DFT results

| Formula | Space group | System | Functional | Result |
|---|---|---|---|---|
| orthorhombic MoO₆Te | Pmn2₁ | under biaxial strain of -2% in the (010) plane | rev-vdW-DF2 | unit-cell parameter a 3.704 Å; b lattice parameter 13.91 Å; lattice constant c 3.733 Å; volumetric mass density 5.517 g/cm^3; average nearest-neighbor distance 1.837 Å; d_min(Te–first shell) 1.835 Å |
| tetragonal BaBiNaO₆Zr | P4/nmm | - | PBE | calculated lowest direct bandgap 1.269 eV |